formula; symmetry; case; method; remark; result
aluminum tetraoxycarbide; Cc; -; HSE06 hybrid DFT; -; computed minimum vertical gap between the valence and conduction bands 5.08 eV
NiVO4; P-1; -; r²SCAN+U; -; B0 158 GPa
erbium dichloride; P63/mmc; -; vdW-DF-cx; 4f levels left out; "computed ΔE (lowest direct gap − fundamental gap, free-standing 1L) 1.12 eV; ionisation energy of a free-standing layer 4.43 eV; vacuum level offset ΔE_vac between the two sides of an isolated layer 0.00 eV; computed band gap shift of the free-standing single layer relative to the bulk 0.07 eV; exfoliation energy per unit area 15.0 meV/Å²"
Hf2IrZn(210) surface; Fm-3m; -; r2SCAN meta-GGA; -; surface formation energy 1.74 J/m²
RbNaCdTe2; Cmc21; -; r²SCAN+rVV10; -; "G 12 GPa; Young's modulus of elasticity 31 GPa"
YAlS3; Pnma; (110) surface; r2SCAN meta-GGA; -; surface formation energy 0.75 J/m²
CdBeTe2; Cc; -; r²SCAN+rVV10; -; heat of formation -0.47 eV atom⁻¹
Ra2GeO4; C2/m; -; r2SCAN meta-GGA; -; "mass per unit volume 7.59 g/cm3; energy relative to competing phases 44 meV per atom; energy of cohesion 5.18 eV atom⁻¹"